DFT results

- CaGaGe (space group P6$_3$/mmc, No. 194), electrons: HSE06 + spin-orbit coupling S (300 K, doping 1e+18 cm⁻³) -16 uV/K, S (300 K, doping 1e+19 cm⁻³) -16 uV/K, S (300 K, doping 1e+20 cm⁻³) -16 uV/K, S (300 K, doping 1e+21 cm⁻³) -21 uV/K
- Sr$_2$VWO$_6$ (space group C2/m, No. 12): r2SCAN+U and HSE06 ε$_s$ 23.7